Calculated properties

| compound | case | method | remark | result |
|---|---|---|---|---|
| Si (elemental silicon) | substitutional tellurium paired with substitutional boron, charge 0, Cs but nearly C3v symmetry, local vibrational mode: the highest of 2 | PBEsol at r2SCAN's lattice | - | harmonic wavenumber (64-site cell, one k-point) 658 cm-1 |
| amorphous SiO2 with 4.1 OH per nm² | band of the twist of CH2 bonded to C and N (mixed with the rock of CH3 bonded to C; 3 modes per cell) at the reacting site before the step O-H* + O-Hf(NEtMe)3* → (O)2Hf(NEtMe)2* + HNEtMe (earlier: Hf(NEtMe)4 binds at O-H and loses NEtMe as HNEtMe), 1.5 nm² cell | r2SCAN+rVV10 | such values missed their lab check in r2SCAN+rVV10; one small patch, and a learned potential made the glass | harmonic wavenumber (intensity-weighted mean) 1314 cm-1 |
| (1̄11) facet of monoclinic HfO₂ hydroxylated to 2.3 terminal and 2.3 bridging OH sites per nm² | band of the antisymmetric Hf-O stretch of O bonded to three Hf (mixed with the antisymmetric Hf-O stretch of O bonded to two Hf; one mode per cell) at the reacting site after the step O-H* + O-HfCl3* → (O)2HfCl2* + HCl (earlier: HfCl4 binds at O-H and loses Cl as HCl), 1.3 nm² supercell | PBEsol | such values missed their lab check in r2SCAN+rVV10; the product may have lower forms; less sure, as it couples to atoms that were held | harmonic wavenumber 703 cm-1 |
| β-Si₃N₄(0001) with surface densities of 6.0 nm⁻² for NH₂ and 6.0 nm⁻² for NH | band of the umbrella of CH3 bonded to C (2 modes per cell) at the reacting site after the step N-H* + Hf(MeCp)2Me(OMe) → N-Hf(MeCp)2(OMe)* + CH4, 1.5 nm² supercell | rev-vdW-DF2 | such values missed their lab check in r2SCAN+rVV10; the product may have lower forms | harmonic wavenumber (intensity-weighted mean) 1361 cm-1 |